Simulation summary

PET-OMat-S (machine-learned potential) predicts that SnGe (C2/m) (+4.5% biaxial strain in the (010) plane) (remark: without LO-TO splitting) has a highest Γ-point phonon frequency of 147 cm⁻¹.

PBEsol gives PtNi3GeSi (P3m1, #156) a volume of 12 Å3/atom.

PBE gives Sn2GeSe3 (P-3m1, #164) (-1.5% (10-10) biaxial strain) a strain energy per atom of 3.629 meV per atom and an average in-plane stress (tensile positive) of -1.496 GPa.

revTPSS gives WNbMo2 (C2/m, #12) (at the lattice parameters of TaNbMo2) a calculated band gap of 0.0 eV.

GW (G0W0 from PBE) predicts that SrCa2F6 (P-3m1, #164) has a calculated band gap of 10.3 eV.

LDA predicts that CrPdOSe (Pm, #6) (uniaxial [001] strain of +1.6%) has a total magnetic moment per atom of 0.0 μB/atom.

MACE-MPA-0 (machine-learned potential) predicts that Hf3TiO8 (P2/m, #10) (+0.5% (100) biaxial strain) has a strain energy per atom of 0.556 meV per atom and an average in-plane stress (tensile positive) of 1.463 GPa.

r2SCAN predicts that Si8CGe7 (Amm2, #38) (uniaxial [100] strain of +1%) has a largest Si–ligand distance in the first coordination shell of 2.419 Å and a mean lateral strain ε_lat of -0.198 %.